Q: What does transition-state theory on HSE06-D3(BJ)//r2SCAN+rVV10 with a CCSD(T) cluster correction give for the reaction O-SnBr3* + NH3 → O-SnBr2(NH2)* + HBr (co-reactant's ligand exchange; following O-H* + SnBr4 → O-SnBr3* + HBr; the grafted Sn is bonded to one O of the surface) on (101) surface of α-cristobalite SiO₂ with 4.9 Q³ silanols per nm² (calculated in a cell of 1.63 square nanometers) (remark: r2SCAN+rVV10 missed its lab check on barriers; the products lie above the transition state)?
A: The decadic logarithm of the unimolecular rate constant (s⁻¹) for reaction of the adsorbed complex at 400 °C is 2.2.